Computed values

| Compound | Case | Functional | Remark | d$_{TS}$(Ru–C) of the bond cleaved in the reaction [Å] | Lower bound on the imaginary frequency of the transition state [cm-1] |
|---|---|---|---|---|---|
| bare Pt(111) surface | reaction RuCpEt(CO)2 → Ru(C5H5)(CO)2* + Et* (RuCpEt(CO)2 = dicarbonyl(cyclopentadienyl)(ethyl)ruthenium), 1.07 nm² cell | r2SCAN+rVV10 | its electronic state is in doubt | 2.44 | 384 |